DFT results

| Formula | Symmetry | Functional | Result |
|---|---|---|---|
| Hf$_2$TiNi$_2$Pd$_2$As$_4$ | Pm | r2SCAN | volume 16 Å³/atom |
| La$_4$Sn$_5$Ge$_2$ | P2/m | r2SCAN | formation energy -0.8 eV/atom |
| Cu2Au2Ge | C2/m | r2SCAN | width of hyperbolic range 0.00 eV; mean interband ε2 from 800 to 2500 nm 34 |
| Ba5Ir2 | C2/c | r2SCAN | shear modulus 8.7 GPa; Young's modulus 22.8 GPa; Poisson ratio 0.32; density 6.67 g/cm³; hydrostatic bulk modulus 20.6 GPa; universal anisotropy index 1.2 |